CoAl3 [P4/mmm], +2.4% equibiaxial strain in (001) by MEAM (force field) => energy relative to the unstrained cell 9.453 meV/atom, mean in-plane stress, positive in tension 4.355 GPa